Within r2SCAN, YVRh<sub>2</sub>Sb<sub>2</sub> (space group Pmn2<sub>1</sub>, no. 31) is found to have an electron density-of-states effective mass of 3.1 m_0, a conduction-band effective DOS at room temperature of 1.4e+20 cm⁻³, a ΔE to next CB of 0.00 eV, an effective mass of holes of 1.1 m_0, a valence band DOS mass of 2.0 m_0 and a 300 K effective density of valence-band states N<sub>V</sub> of 6.8e+19 cm⁻³.